DFT results

Crystal	Symmetry	System	Functional	Remark	Result
tetragonal perovskite lead titanate	-	point defect Ge_Ti, using elemental reference phases for the atomic chemical potentials	HSE06 hybrid DFT	a hybrid suits this metal reservoir poorly; not checked against measurements	formation energy with Fermi level in mid gap 5.07 eV; most stable charge with Fermi level in mid gap 0.00 e; formation energy with Fermi level at valence band top (charge 0) 5.07 eV
trigonal tellurium	P3121	point defect N_i, using elemental reference phases for the atomic chemical potentials	r²SCAN+rVV10 with HSE06 band edges	an unsure finite-size correction; a lower state may be missing; not checked against measurements	formation energy with Fermi level in mid gap 2.93 eV; most stable charge with Fermi level in mid gap -1 e
monoclinic As2Se3	P21/c	Sb on As's site, on the 4e site with 3 Se neighbours at a mean 2.43 Å, with the pure elements as reservoirs	HSE06 hybrid DFT	not checked against measurements	formation energy with Fermi level in mid gap -0.23 eV; most stable charge with Fermi level in mid gap 0.00 e; formation energy with Fermi level at valence band top (charge 0) -0.23 eV
cubic ordered In0.75Al0.25As	P-43m	point defect Ta_Al, ordered alloy, elemental reference states for all atomic chemical potentials	HSE06 hybrid DFT	a hybrid suits this metal reservoir poorly; not checked against measurements	formation energy with Fermi level in mid gap 2.13 eV; most stable charge with Fermi level in mid gap 1 e; formation energy with Fermi level at valence band top (charge +2) 1.15 eV; formation energy with Fermi level at valence band top (charge +1) 1.61 eV; formation energy with Fermi level at valence band top (charge 0) 2.44 eV
rutile tin dioxide	-	point defect Au_i, using elemental reference phases for the atomic chemical potentials	r²SCAN with HSE06 band edges	a lower state may be missing; not checked against measurements	formation energy with Fermi level in mid gap 4.45 eV; most stable charge with Fermi level in mid gap 2 e
monoclinic ordered In0.125Al0.875N	Cm	point defect Sn_In, ordered alloy, elemental reference states for all atomic chemical potentials	HSE06 hybrid DFT	a lower state may be missing; not checked against measurements	formation energy with Fermi level in mid gap 0.01 eV; most stable charge with Fermi level in mid gap 1 e; formation energy with Fermi level at valence band top (charge +1) -2.26 eV
rhombohedral barium titanate	-	point defect Al_Ti, using elemental reference phases for the atomic chemical potentials	rev-vdW-DF2 with HSE06 band edges	not checked against measurements	formation energy with Fermi level in mid gap 2.15 eV; most stable charge with Fermi level in mid gap -1 e
h-BN	P63/mmc	Be on B's site, with the pure elements as reservoirs	HSE06 hybrid DFT	not checked against measurements	formation energy with Fermi level in mid gap 1.89 eV; most stable charge with Fermi level in mid gap -1 e; formation energy with Fermi level at valence band top (charge 0) 3.83 eV; formation energy with Fermi level at valence band top (charge -1) 4.65 eV
alpha-Ga2O3	R-3c	Zn on Ga's site, with the pure elements as reservoirs	HSE06 hybrid DFT	not checked against measurements	formation energy with Fermi level in mid gap 2.14 eV; most stable charge with Fermi level in mid gap -1 e; formation energy with Fermi level at valence band top (charge +1) 3.17 eV; formation energy with Fermi level at valence band top (charge 0) 3.74 eV; formation energy with Fermi level at valence band top (charge -1) 4.46 eV
bixbyite dysprosium oxide	-	point defect Ca_Dy, Wyckoff 8a site with 6 O neighbours, mean distance 2.28 Å, chemical potentials set to the elemental phases	rev-vdW-DF2 with HSE06 band edges	the guest's 4f shell is frozen; not checked against measurements	formation energy with Fermi level in mid gap 2.05 eV; most stable charge with Fermi level in mid gap -1 e
zinc-blende Ge0.5Si0.5	-	point defect Al_Si, using elemental reference phases for the atomic chemical potentials	HSE06 hybrid DFT	not checked against measurements	formation energy with Fermi level in mid gap 0.19 eV; most stable charge with Fermi level in mid gap -1 e; formation energy with Fermi level at valence band top (charge 0) 0.60 eV; formation energy with Fermi level at valence band top (charge -1) 0.74 eV
ZnTe	F-43m	P on Zn's site, with the pure elements as reservoirs	r²SCAN+rVV10 with HSE06 band edges	not checked against measurements	formation energy with Fermi level in mid gap 3.34 eV; most stable charge with Fermi level in mid gap 0.00 e
t-zirconia	-	point defect Cl_O, using elemental reference phases for the atomic chemical potentials	r²SCAN with HSE06 band edges	not checked against measurements	formation energy with Fermi level in mid gap 3.88 eV; most stable charge with Fermi level in mid gap 1 e
2H-molybdenum ditelluride	-	point defect H_Te, using elemental reference phases for the atomic chemical potentials	HSE06 hybrid DFT	not checked against measurements	formation energy with Fermi level in mid gap 2.11 eV; most stable charge with Fermi level in mid gap 0.00 e; formation energy with Fermi level at valence band top (charge +1) 1.88 eV; formation energy with Fermi level at valence band top (charge 0) 2.11 eV; formation energy with Fermi level at valence band top (charge -1) 2.82 eV
ferroelectric LiTaO3	R3c	Si on Ta's site, with the pure elements as reservoirs	HSE06 hybrid DFT	a hybrid suits this metal reservoir poorly; not checked against measurements	formation energy with Fermi level in mid gap 3.19 eV; most stable charge with Fermi level in mid gap -1 e; formation energy with Fermi level at valence band top (charge +3) -0.52 eV; formation energy with Fermi level at valence band top (charge -1) 5.93 eV
cubic cadmium sulfide	F-43m	point defect Ru_i, using elemental reference phases for the atomic chemical potentials	rev-vdW-DF2 with HSE06 band edges	a lower state may be missing; not checked against measurements	formation energy with Fermi level in mid gap 3.54 eV; most stable charge with Fermi level in mid gap 1 e
wurtzite beryllium oxide	P63mc	point defect Ru_Be, using elemental reference phases for the atomic chemical potentials	r²SCAN with HSE06 band edges	not converged with the cell's size; not checked against measurements	formation energy with Fermi level in mid gap 9.61 eV; most stable charge with Fermi level in mid gap 0.00 e
rhombohedral yttrium oxyfluoride	-	point defect Cu_i, using elemental reference phases for the atomic chemical potentials	rev-vdW-DF2 with HSE06 band edges	a lower state may be missing; not checked against measurements	formation energy with Fermi level in mid gap 3.20 eV; most stable charge with Fermi level in mid gap 1 e
CuAu-ordered Ga0.5Al0.5As	P-4m2	point defect In_Ga, ordered alloy, elemental reference states for all atomic chemical potentials	HSE06 hybrid DFT	not checked against measurements	formation energy with Fermi level in mid gap 0.34 eV; most stable charge with Fermi level in mid gap 0.00 e; formation energy with Fermi level at valence band top (charge 0) 0.34 eV
diamond cubic silicon	-	point defect Ag_Si, using elemental reference phases for the atomic chemical potentials	HSE06 hybrid DFT	not checked against measurements	formation energy with Fermi level in mid gap 3.05 eV; most stable charge with Fermi level in mid gap 0.00 e; formation energy with Fermi level at valence band top (charge +1) 2.70 eV; formation energy with Fermi level at valence band top (charge 0) 3.05 eV; formation energy with Fermi level at valence band top (charge -1) 3.80 eV
3C-silicon carbide	F-43m	point defect Br_C, using elemental reference phases for the atomic chemical potentials	rev-vdW-DF2 with HSE06 band edges	not converged with the cell's size; an unsure finite-size correction; not checked against measurements	formation energy with Fermi level in mid gap 4.95 eV; most stable charge with Fermi level in mid gap 3 e
cubic ordered InAs0.25P0.75	P-43m	point defect N_i, ordered alloy, elemental reference states for all atomic chemical potentials	rev-vdW-DF2 with HSE06 band edges	a lower state may be missing; not checked against measurements	formation energy with Fermi level in mid gap 2.33 eV; most stable charge with Fermi level in mid gap 0.00 e
ferroelectric lithium niobate	R3c	point defect Cu_i, using elemental reference phases for the atomic chemical potentials	r²SCAN with HSE06 band edges	a lower state may be missing; the guest may have taken a host atom's site; not checked against measurements	formation energy with Fermi level in mid gap 0.63 eV; most stable charge with Fermi level in mid gap 2 e
alpha-tellurium dioxide	P41212	point defect In_Te, using elemental reference phases for the atomic chemical potentials	r²SCAN with HSE06 band edges	not checked against measurements	formation energy with Fermi level in mid gap -1.05 eV; most stable charge with Fermi level in mid gap -1 e
rutile magnesium fluoride	P42/mnm	point defect Zr_Mg, using elemental reference phases for the atomic chemical potentials	HSE06 hybrid DFT	a hybrid suits this metal reservoir poorly; not checked against measurements	formation energy with Fermi level in mid gap 0.22 eV; most stable charge with Fermi level in mid gap 2 e; formation energy with Fermi level at valence band top (charge +2) -9.25 eV; formation energy with Fermi level at valence band top (charge +1) -3.91 eV; formation energy with Fermi level at valence band top (charge 0) 4.01 eV
rutile GeO2	P42/mnm	Ta on Ge's site, with the pure elements as reservoirs	r²SCAN with HSE06 band edges	not checked against measurements	formation energy with Fermi level in mid gap -3.99 eV; most stable charge with Fermi level in mid gap 1 e
monoclinic ordered Sc0.125Al0.875N	Cm	point defect Fe_Sc, ordered alloy, elemental reference states for all atomic chemical potentials	rev-vdW-DF2 with HSE06 band edges	not checked against measurements	formation energy with Fermi level in mid gap 3.70 eV; most stable charge with Fermi level in mid gap 0.00 e
cubic C (carbon)	Fd-3m	point defect Ga_C, using elemental reference phases for the atomic chemical potentials	r²SCAN with HSE06 band edges	not converged with the cell's size; not checked against measurements	formation energy with Fermi level in mid gap 7.29 eV; most stable charge with Fermi level in mid gap -1 e
Pb2ZrTiO6	R3m	Hf on Zr's site, with the pure elements as reservoirs	r²SCAN with HSE06 band edges	not checked against measurements	formation energy with Fermi level in mid gap -0.22 eV; most stable charge with Fermi level in mid gap 0.00 e
cubic gallium antimonide	-	point defect H_Sb, using elemental reference phases for the atomic chemical potentials	rev-vdW-DF2 with HSE06 band edges	an unsure finite-size correction; not checked against measurements	formation energy with Fermi level in mid gap 2.02 eV; most stable charge with Fermi level in mid gap -2 e
MgO	Fm-3m	Sb on Mg's site, with the pure elements as reservoirs	HSE06 hybrid DFT	not checked against measurements	formation energy with Fermi level in mid gap 6.97 eV; most stable charge with Fermi level in mid gap 1 e; formation energy with Fermi level at valence band top (charge +3) -2.45 eV; formation energy with Fermi level at valence band top (charge +1) 3.70 eV; formation energy with Fermi level at valence band top (charge 0) 9.62 eV; formation energy with Fermi level at valence band top (charge -1) 15.58 eV
sinoite (disilicon dinitride oxide)	-	point defect S_O, using elemental reference phases for the atomic chemical potentials	HSE06 hybrid DFT	not checked against measurements	formation energy with Fermi level in mid gap 4.11 eV; most stable charge with Fermi level in mid gap 0.00 e; formation energy with Fermi level at valence band top (charge +1) 3.85 eV; formation energy with Fermi level at valence band top (charge 0) 4.11 eV; formation energy with Fermi level at valence band top (charge -2) 15.98 eV